Simulation summary

Calculations on the nearest metal to an H on metal at an O vacancy holding one H (charge +1) in non-crystalline In-Zn oxide of metal composition In:Zn = 1:2 with r2SCAN ΔSCF (remark: not checked against measurements; a learned potential made the glass; without the cell's charged background, about 0.2 eV higher per unit of positive charge; some sites include a lasting rearrangement of the glass) yield an avg. ΔBE(Zn 2p) (18 Zn sites, vs. mean Zn BE of the defect-free film) of 0.36 eV, a lowest Zn 2p binding energy shift among 18 Zn sites with respect to the Zn average in the defect-free film of 0.00 eV and a ΔBE(Zn 2p) relative to the Zn mean in the defect-free film (max of 18 Zn sites) of 0.71 eV.